We ran DFT-LDA on CdHgZr2S6 (R32, No. 155) (under biaxial strain of +0.8% in the (0001) plane) and found that its CBM effective mass is 0.38 mₑ.